Simulation summary

PbY4N3 (space group P63/mmc), neutral N vacancy, N-rich | r2SCAN | E_f 4.68 eV
BaCaGdBiO₆ (space group P1̄, No. 2) | HSE06 | calculated E_g^dir 3.78 eV
C₁₂F₁₂ (space group P6₃/m, No. 176) | r2SCAN+rVV10 | magnetization M 0.00 μB per atom
TiWAl₆ (space group P4/mmm, No. 123) | r2SCAN | G 106 GPa | tensile modulus 253 GPa
Ir8As23S (space group Pm) | r2SCAN | calculated E_gap 0.37 eV
TmTaGe (space group P4/nmm, No. 129) | r2SCAN | D_calc 11.48 g/cm³ | energy relative to competing phases -7 meV atom⁻¹ | electronic density of states at the Fermi level N(E_F) 0.35 per eV per atom
zircon-type ScVO4 (space group I41/amd), neutral Sc vacancy, Sc-rich | r2SCAN | E_f 14.76 eV
ZnAl₂SiN₄ (space group I4̄2m, No. 121) | r2SCAN+rVV10 | volume per atom 10.3 Å³ per atom